DFT results

rhombohedral Na₃FeAgH₆ (R3̄m) by r2SCAN meta-GGA → density 2.92 g/cm³, energy above competing phases 84 meV/atom, cohesive energy 2.37 eV/atom
tetragonal CaYH₅ (P4/mmm) by r²SCANh → density 3.03 g/cm³, energy above competing phases 61 meV/atom
monoclinic Cu₃Rh₄O₈ (C2/m) by r2SCAN meta-GGA → density 6.52 g/cm³, energy above competing phases 48 meV/atom, cohesive energy 4.53 eV/atom, states at Fermi level 0.41 per eV per atom
tetragonal Co₂NiGa (I4/mmm) by r2SCAN meta-GGA → density 8.93 g/cm³, energy above competing phases 94 meV/atom
hexagonal ZrIrSn (P6̄2m) by DFT (PBE) → density 11.39 g/cm³, energy above competing phases 17 meV/atom, cohesive energy 6.29 eV/atom, states at Fermi level 0.16 per eV per atom
trigonal Y₃GaI₃ (P3̄1m) by r2SCAN meta-GGA → density 4.77 g/cm³, energy above competing phases 55 meV/atom, cohesive energy 3.88 eV/atom, states at Fermi level 0.15 per eV per atom
LuScF6 (Fm-3m) by r2SCAN meta-GGA → density 3.89 g/cm³, cohesive energy 5.99 eV/atom
orthorhombic ScTiSiP (Pmmn) by r2SCAN meta-GGA → density 3.75 g/cm³, energy above competing phases 55 meV/atom, cohesive energy 5.38 eV/atom, states at Fermi level 0.58 per eV per atom